gaseous EtCp, name: ethylcyclopentadienyl radical by G0W0@ωB97X-D3(BJ)//ωB97X-D3(BJ) (remark: not checked against measurements) => vertical ionization energy from occupied level 7 (counted from the HOMO, degenerate levels as one) 12.9 eV, vertical ionization energy from occupied level 8 (counted from the HOMO, degenerate levels as one) 13.0 eV, vertical ionization energy from occupied level 9 (counted from the HOMO, degenerate levels as one) 13.7 eV, vertical ionization energy from occupied level 10 (counted from the HOMO, degenerate levels as one) 13.9 eV, vertical ionization energy from occupied level 11 (counted from the HOMO, degenerate levels as one) 14.6 eV, vertical ionization energy from occupied level 12 (counted from the HOMO, degenerate levels as one) 15.7 eV
gaseous Me2S, name: dimethyl sulfide by G0W0@ωB97X-D3(BJ)//ωB97X-D3(BJ) => vertical ionization energy from occupied level 7 (counted from the HOMO, degenerate levels as one) 19.6 eV
gaseous YCl2(OSiMe3), name: dichloro(trimethylsiloxo)yttrium by G0W0@ωB97X-D3(BJ)//ωB97X-D3(BJ) (remark: not checked against measurements) => vertical ionization energy from occupied level 7 (counted from the HOMO, degenerate levels as one) 13.1 eV, vertical ionization energy from occupied level 8 (counted from the HOMO, degenerate levels as one) 13.7 eV, vertical ionization energy from occupied level 9 (counted from the HOMO, degenerate levels as one) 14.1 eV, vertical ionization energy from occupied level 10 (counted from the HOMO, degenerate levels as one) 14.6 eV, vertical ionization energy from occupied level 11 (counted from the HOMO, degenerate levels as one) 16.2 eV, vertical ionization energy from occupied level 12 (counted from the HOMO, degenerate levels as one) 22.2 eV
gaseous SiBr(OMe), name: bromo(methoxo)silicon by G0W0@ωB97X-D3(BJ)//ωB97X-D3(BJ) (remark: not checked against measurements) => vertical ionization energy from occupied level 7 (counted from the HOMO, degenerate levels as one) 23.3 eV, vertical ionization energy from occupied level 8 (counted from the HOMO, degenerate levels as one) 23.8 eV, vertical ionization energy from occupied level 9 (counted from the HOMO, degenerate levels as one) 31.9 eV